According to PBE, cassiterite (tin(IV) oxide) (ε_biax = -2.4% in the (110) plane) has a strain energy of 23.63 meV/atom and an avg. in-plane stress (+ = tension) of -12.81 GPa.